Computed values

Sr4Bi2O [P21/m]; r2SCAN+rVV10; mean Bader charge on strontium atoms: 1.39 e; mean Bader charge on bismuth atoms: -2.03 e; mean Bader charge on oxygen atoms: -1.50 e
La4CuN2 [Cmcm]; r²SCAN; mean Bader charge on lanthanum atoms: 1.30 e; mean Bader charge on copper atoms: -1.58 e; mean Bader charge on nitrogen atoms: -1.81 e
MgVO(AsO4) [P212121]; r²SCAN; mean Bader charge on magnesium atoms: 1.77 e; mean Bader charge on vanadium atoms: 1.94 e; mean Bader charge on arsenic atoms: 2.84 e; mean Bader charge on oxygen atoms: -1.31 e
CrMnGaC [P-3m1]; r²SCAN; mean Bader charge on chromium atoms: 0.96 e; mean Bader charge on manganese atoms: 0.83 e; mean Bader charge on gallium atoms: -0.32 e; mean Bader charge on carbon atoms: -1.46 e